Computed values

FeCuZn (space group P4/nmm), (102) slab | DFT (r2SCAN) | work function Φ 4.32 eV